| formula | space group | case | method | remark | result | experiment |
|---|---|---|---|---|---|---|
| 2H-PbI2 | - | biaxially strained by -3% in the (0001) plane | GW (G₀W₀@PBE) | - | calculated direct gap Eg,dir 3.129 eV | unstrained PbI2 (hexagonal, P-3m1): band gap 2.32 eV (298 K) |
| rock-salt TlBr | #225 | +2.4% axial strain in the [001] direction | PBE | without LO-TO splitting | highest phonon wavenumber at q = 0 (without LO–TO splitting) 47 cm^-1 | unstrained TlBr (Pm-3m): zone-centre TO phonon 43 cm⁻¹ (table mostly at 300 K) |